Simulation summary

W in Pm-3n, (111) surface, 8.4 Å film | GGA-PBE (remark: doubtful: it includes the strain energy of another functional's geometry) | surface energy per unit area 3.60 J m-2; vs experimental value: W (bcc, Im-3m): mean surface energy = 2.8 J/m²